Computed values

Task: estimate the PBEsol result for KTlBr2 (R-3m).
Answer: hole mass (harmonic mean over directions) 1.023 m_e, shear modulus (Hill average) 7.66 GPa, Young's modulus (Hill average) 20.12 GPa, elastic constant C11 27.52 GPa and elastic constant C12 10.47 GPa

Task: estimate the r2SCAN result for CsK2AsO4 (I-42m) (-0.5% uniaxial strain along [110]) (remark: doubtful).
Answer: hole mass (harmonic mean over directions) 3.639 m_e

Q: What does PBEsol give for HfO2 (Pnma) (remark: doubtful)?
A: The hole mass (harmonic mean over directions) is 3.345 m_e.

Task: estimate the TASK result for AgAu3Ga4O8 (R-3m).
Answer: hole mass (harmonic mean over directions) 0.386 m_e

Task: estimate the r²SCAN+D3(BJ) result for LuScH2Br4 (No. 189).
Answer: hole mass (harmonic mean over directions) 1.368 m_e and energy relative to the P-6m2 order -1.801 meV/atom

Q: What does LDA give for XeCl2 (I4/mmm) (remark: doubtful)?
A: The hole mass (harmonic mean over directions) is 5.868 m_e.

Q: What does mTASK give for C5FeO5 (No. 15) (at 4 gigapascals) (remark: doubtful)?
A: The hole mass (harmonic mean over directions) is 7.189 m_e.

Q: What does TASK give for LiScSn2O6 (No. 146) (remark: doubtful)?
A: The hole mass (harmonic mean over directions) is 3.935 m_e.